Computed values

We ran r2SCAN+rVV10 on a surface O atom (bonded to 2 H and Hf; donating an H bond to O; 1.0 Å below the adsorbate-free surface's top heavy atom) beside reacted HF (split into F (on Hf) and H (on O)) on amorphous HfO2 with 6.7 OH per nm² (coverage 0.84 per nm²) (remark: one small patch, and a learned potential made the glass; other products may be lower) and found that its O-H bond length (min) is 0.96 Å, its longest O-H bond distance is 1.00 Å, its internuclear distance of the oxygen-hafnium bond is 2.32 Å and its length of the hydrogen bond donated to oxygen, measured between H and the acceptor is 1.70 Å.